Calculated properties

At the DFT-r2SCAN level, Zr2CuZn6 (space group P6/mmm) shows a ρab (phonon-limited, 300 K) of 59.51 μΩ-cm, a phonon-limited resistivity along the c axis at room temperature of 20.52 μΩ-cm, an electron-phonon coupling parameter of 0.638 and a 300 K electron mean free path of 4.086 nm.
According to DFT-PBEsol, Mo5W3 (space group P4/mmm, #123) (lattice parameters set to Ta5W3 values) has a ρab (phonon-limited, 300 K) of 7.874 μΩ-cm, a phonon-limited resistivity along the c axis at room temperature of 8.877 μΩ-cm, an electron-phonon coupling parameter of 0.387 and a 300 K electron mean free path of 11.41 nm.
According to DFT-r2SCAN, MgAu3 (space group I4/mmm) has a ρab (phonon-limited, 300 K) of 6.263 μΩ-cm, a phonon-limited resistivity along the c axis at room temperature of 5.179 μΩ-cm, an electron-phonon coupling parameter of 0.325 and a 300 K electron mean free path of 16.73 nm.
According to DFT-PBEsol, LuScCS (space group R3m, #160) (remark: doubtful) has a ρab (phonon-limited, 300 K) of 39.90 μΩ-cm, a phonon-limited resistivity along the c axis at room temperature of 47.69 μΩ-cm, an electron-phonon coupling parameter of 0.132 and a 300 K electron mean free path of 19.98 nm.